DFT results

At the PBEsol level, CaLuSSe [No. 160] shows a frequency of the lowest Γ-point optical mode (negative values denote imaginary frequencies) of 136.4 cm-1. According to r2SCAN, Al₃CaFe₂ [No. 123] has a frequency of the lowest Γ-point optical mode (negative values denote imaginary frequencies) of 113.6 cm-1. At the PBEsol level, S₃SiZn [No. 148] shows a frequency of the lowest Γ-point optical mode (negative values denote imaginary frequencies) of 56.55 cm-1, an ε_∞ (isotropic average) of 7.939, a mean long-wavelength refractive index of 2.818 and an optical anisotropy Δn (n_e − n_o) of -0.386. According to HSE06, NbNi₅ [No. 216] (at 2 GPa) has a frequency of the lowest Γ-point optical mode (negative values denote imaginary frequencies) of 113.3 cm-1. According to PBEsol, Ag₂Mg₂P₄Sr₃ [No. 164] has a frequency of the lowest Γ-point optical mode (negative values denote imaginary frequencies) of 57.05 cm-1. According to PBEsol, Al₂Co₂NiPt [No. 99] has a frequency of the lowest Γ-point optical mode (negative values denote imaginary frequencies) of 114.1 cm-1. At the HSE06 level, Cu₇V [No. 225] shows a frequency of the lowest Γ-point optical mode (negative values denote imaginary frequencies) of 96.77 cm-1. At the PET-MAD-S 1.6 (machine-learned potential) level, Mg3Pb4S7 [R-3m] shows a frequency of the lowest Γ-point optical mode (negative values denote imaginary frequencies) of 30.68 cm-1. According to PBEsol, AuP₂Zr₆ [No. 189] has a frequency of the lowest Γ-point optical mode (negative values denote imaginary frequencies) of 91.11 cm-1, an ab-plane electron-phonon resistivity at 300 K of 90.09 μΩ-cm, a ρ_ph(300 K) along c of 32.01 μΩ-cm, a dimensionless electron–phonon coupling λ_el-ph of 0.489 and a 300 K electron mean free path of 3.343 nm. At the PET-MAD-S 1.6 (machine-learned potential) level, Ag2PbSnCl6 [R3] shows a frequency of the lowest Γ-point optical mode (negative values denote imaginary frequencies) of 30.71 cm-1. At the PET-OMAD-S+D3(BJ) (machine-learned potential) level, BiSbSSe2 [P3m1] shows a frequency of the lowest Γ-point optical mode (negative values denote imaginary frequencies) of 49.23 cm-1. According to PET-OMat-S (machine-learned potential), Cr₇Ge [No. 200] has a frequency of the lowest Γ-point optical mode (negative values denote imaginary frequencies) of 152.2 cm-1. According to PET-OMAD-S (machine-learned potential), Pb3CdS2Se2 [R3m] (-4.5% uniaxial strain along [11-20]) has a frequency of the lowest Γ-point optical mode (negative values denote imaginary frequencies) of 29.38 cm-1. At the HSE06 level, Lu2PdAg [P4/mmm] shows a frequency of the lowest Γ-point optical mode (negative values denote imaginary frequencies) of 64.99 cm-1. At the r2SCAN level, delta-NbNi₃ (ε = +2% along [010], all other strain components zero) shows a frequency of the lowest Γ-point optical mode (negative values denote imaginary frequencies) of 139.9 cm-1. According to HSE12, Co₃CuTa₂ [No. 166] (sheared by +6.75% between the [0001] and [11̄00] axes) has a frequency of the lowest Γ-point optical mode (negative values denote imaginary frequencies) of 52.02 cm-1.